r2SCAN predicts that the (101) surface of BaLaTi2O5N in P1 has a surface energy of 1.12 J/m².
r2SCAN predicts that a (211) slab of B6O12W in Pnnm, No. 58 has a surface energy of 0.36 J/m².